r2SCAN meta-GGA gives orthorhombic Fe5Al3 intermetallic in Cmmm (remark: doubtful: it relaxed to a cell whose proportions differ from the given one's by over 8%) a density of states within about 0.2 eV of the Fermi level of 0.682 states/eV per atom, a spin polarisation near the Fermi level of -43.94 % and a largest spin moment on one atom of 2.761 μB.

MS2 gives monoclinic vanadium rhenium carbide V2Re2C3 in C2/m a density of states within about 0.2 eV of the Fermi level of 0.465 states/eV per atom.

DFT (PBEsol) gives Co6Ag in C2/m a density of states within about 0.2 eV of the Fermi level of 1.059 states/eV per atom, a spin polarisation near the Fermi level of -71.33 % and a largest spin moment on one atom of 1.684 μB.

r2SCAN+SOC gives tetragonal Sr5Ag intermetallic in P4/mmm (+2% equibiaxial strain in (100), other strain components zero) a density of states within about 0.2 eV of the Fermi level of 1.130 states/eV per atom.

AM05 predicts that rhombohedral Pt2Cu2Ga intermetallic in R-3m has a density of states within about 0.2 eV of the Fermi level of 0.566 states/eV per atom.

DFT (PBEsol) predicts that cubic manganese osmium silicide Mn2OsSi in F-43m (with the lattice vectors of Mn2FeSi) has a density of states within about 0.2 eV of the Fermi level of 0.309 states/eV per atom, a mean Fermi velocity of 2.702 10⁵ m/s, a spin polarisation near the Fermi level of 24.59 % and a largest spin moment on one atom of 2.040 μB.

r2SCAN meta-GGA gives orthorhombic Cu3AlPt2TaTi in Pmm2 (-1% (001) biaxial strain) a density of states within about 0.2 eV of the Fermi level of 0.590 states/eV per atom, an energy relative to the unstrained cell of 1.383 meV/atom and a mean in-plane stress, positive in tension of -1.397 GPa.

WC gives orthorhombic TaNi3 intermetallic in Pmmn (-1.5% equibiaxial strain in (001), other strain components zero) a density of states within about 0.2 eV of the Fermi level of 0.597 states/eV per atom.

DFT (PBEsol) predicts that Cu3AsS4 in P-43m (+3% uniaxial strain along [001], other dimensions held) has a density of states within about 0.2 eV of the Fermi level of 0.358 states/eV per atom, an energy relative to the unstrained cell of 4.454 meV/atom and a uniaxial stress, positive in tension of 3.160 GPa.

DFT-LDA predicts that tetragonal Ti2Sr2P2OF2 in I4/mmm has a density of states within about 0.2 eV of the Fermi level of 0.446 states/eV per atom.

LDA (VWN) predicts that LaZrP2 in R-3m has a density of states within about 0.2 eV of the Fermi level of 0.425 states/eV per atom and a mean Fermi velocity of 5.634 10⁵ m/s.

HSE06 hybrid DFT gives tetragonal yttrium disilicide (+3.6% (001) biaxial strain) a density of states within about 0.2 eV of the Fermi level of 0.402 states/eV per atom and a mean in-plane stress, positive in tension of 1.880 GPa.